HfTa2Te6 (C2/m), at 3 GPa by r²SCAN+D3(BJ) → maximum distance from Hf to its first-shell neighbors 2.830 angstrom, ΔV/V_0 -7.211 %
HfSc2Pt2Ag3 (Amm2), at 10 gigapascals by r2SCAN → maximum distance from Hf to its first-shell neighbors 2.677 angstrom, ΔV/V_0 -6.985 %
Rb2Ag2HfTe4 (C2/m), (001) in-plane biaxial strain of +1% by r2SCAN → maximum distance from Hf to its first-shell neighbors 2.971 angstrom, relative change in the (001) interplanar spacing -0.769 %
HfTi4N (C2/c), +1.2% biaxial strain in the (010) plane by r2SCAN → maximum distance from Hf to its first-shell neighbors 3.157 angstrom, relative change in the (010) interplanar spacing -1.064 %
HfAlGe (Cmcm) by r2SCAN → maximum distance from Hf to its first-shell neighbors 3.300 angstrom
Hf6Co4Cu5Au (Amm2), -2.4% uniaxial strain along [001] by r2SCAN → maximum distance from Hf to its first-shell neighbors 2.603 angstrom, mean transverse normal strain 0.827 %
HfAl2F8 (C2/m), -1% biaxial strain in the (010) plane by HSE06 → maximum distance from Hf to its first-shell neighbors 1.998 angstrom, relative change in the (010) interplanar spacing 0.306 %
HfRh5 (Cmmm), -0.5% biaxial strain in the (001) plane by r2SCAN → maximum distance from Hf to its first-shell neighbors 2.791 angstrom, relative change in the (001) interplanar spacing 0.512 %
HfZrSe10 (Amm2), -1.2% biaxial strain in the (001) plane by r²SCAN+D3(BJ) → maximum distance from Hf to its first-shell neighbors 2.727 angstrom, relative change in the (001) interplanar spacing 0.414 %
HfZr3Ni2Ge2Si2 (Cm), (010) in-plane biaxial strain of -3% by r2SCAN → maximum distance from Hf to its first-shell neighbors 2.966 angstrom, relative change in the (010) interplanar spacing 2.817 %
HfZrGa2 (C2), -4.5% biaxial strain in the (100) plane by r2SCAN (remark: doubtful) → maximum distance from Hf to its first-shell neighbors 3.014 angstrom
HfZr2S3Te3 (Cm), at 3 gigapascals by r²SCAN+D3(BJ) → maximum distance from Hf to its first-shell neighbors 2.496 angstrom, ΔV/V_0 -7.895 %
HfPtS4 (P1), at 3 gigapascals by r²SCAN+D3(BJ) → maximum distance from Hf to its first-shell neighbors 2.580 angstrom, ΔV/V_0 -6.939 %
Hf2STe3 (C2/m), (100) in-plane biaxial strain of +2% by r²SCAN+D3(BJ) (remark: doubtful: the result may have an error that comes from the set-up or the analysis) → maximum distance from Hf to its first-shell neighbors 2.930 angstrom
Sc3HfCo4 (Pmmm) by PBEsol → maximum distance from Hf to its first-shell neighbors 2.673 angstrom
Hf2NbAl (Cmcm), -3% [001] uniaxial strain by r2SCAN → maximum distance from Hf to its first-shell neighbors 3.358 angstrom, mean transverse normal strain 0.978 %
HfNb2P (Cmcm), at 10 GPa by r2SCAN → maximum distance from Hf to its first-shell neighbors 3.444 angstrom, ΔV/V_0 -4.844 %
HfWO5 (Pm), (001) in-plane biaxial strain of +2% by r2SCAN → maximum distance from Hf to its first-shell neighbors 2.230 angstrom, relative change in the (001) interplanar spacing -1.108 %
HfZr2S5Te (P1), -2% biaxial strain in the (001) plane by HSE06+D3 → maximum distance from Hf to its first-shell neighbors 2.524 angstrom, relative change in the (001) interplanar spacing 0.737 %
HfTe5 (Cmcm), -4.5% uniaxial strain along [100], other dimensions held by r²SCAN+D3(BJ) (remark: doubtful) → maximum distance from Hf to its first-shell neighbors 2.948 angstrom
HfTi3O8 (Cm), +2% biaxial strain in the (100) plane by r2SCAN → maximum distance from Hf to its first-shell neighbors 2.104 angstrom, relative change in the (100) interplanar spacing -2.473 %
HfZrSi4C6 (Cm), (001) in-plane biaxial strain of +1% by HSE06 → maximum distance from Hf to its first-shell neighbors 2.202 angstrom, relative change in the (001) interplanar spacing -1.054 %
HfZr2Ni4Ge4 (Immm), -1% uniaxial strain along [100] by r2SCAN → maximum distance from Hf to its first-shell neighbors 2.754 angstrom, mean transverse normal strain 0.291 %
Hf2Nb3MoN6 (Amm2), (001) in-plane biaxial strain of -1% by r2SCAN → maximum distance from Hf to its first-shell neighbors 2.302 angstrom, relative change in the (001) interplanar spacing 0.635 %
Hf7AlC2N2 (Pmm2), at 16 gigapascals by r2SCAN → maximum distance from Hf to its first-shell neighbors 2.311 angstrom, ΔV/V_0 -6.963 %
HfGe2 (Cmcm), -1% uniaxial strain along [001] by r2SCAN → maximum distance from Hf to its first-shell neighbors 3.136 angstrom, mean transverse normal strain 0.297 %
HfCoSi (Pnma), (001) in-plane biaxial strain of +2.4% by r2SCAN → maximum distance from Hf to its first-shell neighbors 3.339 angstrom, relative change in the (001) interplanar spacing -2.038 %
Hf5Zr3N8 (P2/m), (001) in-plane biaxial strain of -0.75% by r2SCAN → maximum distance from Hf to its first-shell neighbors 2.266 angstrom, relative change in the (001) interplanar spacing 0.629 %
Ag2HfSe3 (C2/m), at 3 gigapascals by r2SCAN → maximum distance from Hf to its first-shell neighbors 3.196 angstrom, ΔV/V_0 -6.627 %
HfZrI4Cl2 (C2), (001) in-plane biaxial strain of -1% by r²SCAN+D3(BJ) → maximum distance from Hf to its first-shell neighbors 2.514 angstrom, relative change in the (001) interplanar spacing 0.142 %
HfCuPb (Pnma), -2% biaxial strain in the (100) plane by r2SCAN → maximum distance from Hf to its first-shell neighbors 3.314 angstrom, relative change in the (100) interplanar spacing 1.979 %
HfZr5GaSb2 (Amm2), (001) in-plane biaxial strain of -1% by r2SCAN → maximum distance from Hf to its first-shell neighbors 3.343 angstrom, relative change in the (001) interplanar spacing 0.741 %